RPBE run on Fe2Co2Al in R-3m, No. 166, (01-15) face finished: RPBE adsorption energy of H = -0.53 eV
RPBE run on LaRh5Si2 in Immm, No. 71, (103) face finished: RPBE adsorption energy of H = -0.633 eV
RPBE run on TmNi3Zn9 in C2/m, No. 12, (001) face (remark: relaxed again to a volume 8% larger than its try's) finished: RPBE adsorption energy of H = -0.25 eV, RPBE adsorption energy of S = -1.29 eV, RPBE adsorption energy difference E_ads(H) − E_ads(S) = 1.04 eV
RPBE run on delta′-Ti2N finished: RPBE adsorption energy of H = -0.661 eV
RPBE run on ordered Hf0.8Ti0.2N in R-3m, No. 166, (10-110) face finished: RPBE adsorption energy of H = -0.48 eV, OH adsorption energy using the revised PBE functional of Hammer, Hansen and Nørskov = -1.72 eV, RPBE-calculated ΔE_ads(H) − ΔE_ads(OH) = 1.24 eV
RPBE run on BiSb2 in P-3m1, No. 164, (0001) face finished: RPBE adsorption energy of H = 0.91 eV
RPBE run on Ti4ZnGa3 in Fmmm, No. 69 (remark: −0.80 eV and −0.85 eV on other faces) finished: RPBE adsorption energy of H = -0.36 eV
RPBE run on MAX-phase Mn2GaC, (0001) face, slab: large finished: RPBE adsorption energy of H = -0.75 eV